Computed values

orthorhombic Cs2TlCl3 (space group No. 71) (biaxial ε_∥ = -0.75%, (001) plane) was studied in HSE06, where its lattice constant a equals 4.799 Å, its lattice constant b equals 6.837 Å, its lattice constant c equals 14.66 Å, its density equals 3.981 g/cm³, its mean distance to the nearest neighbour equals 3.359 Å and its shortest distance from Cs to its first shell of neighbours equals 3.424 Å.